At the r²SCAN level, AlTiTaN4 (space group I4/mmm) shows a formation energy from the elements of -1.24 eV per atom.
According to r2SCAN+rVV10, YMg3AsP2 (space group C2/m) has a ρ of 3.38 g/cm³, a decomposition energy (negative if stable) of 44 meV per atom and a cohesive energy of 3.91 eV per atom.
According to r2SCAN+rVV10, Cu4AlP2 (space group P3m1) has a ρ of 5.50 g/cm³, a decomposition energy (negative if stable) of 63 meV per atom, a cohesive energy of 4.11 eV per atom and a D(EF) of 0.19 per eV per atom.
At the r2SCAN+rVV10 level, Ir3Pt2P2 (space group P4/nmm) shows a volume per atom of 14.9 A^3/atom.